{"formula": "A15 AlV3", "case": "Nb_{Al} defect, 12.5% Nb", "xc": "r2SCAN meta-GGA", "density of states within about 0.4 eV of the Fermi energy [states/eV per atom]": 1.290}
{"formula": "N2NbTa", "sg": "P-3m1", "case": "S_{N} defect, 25% S", "xc": "WC", "density of states within about 0.4 eV of the Fermi energy [states/eV per atom]": 0.433}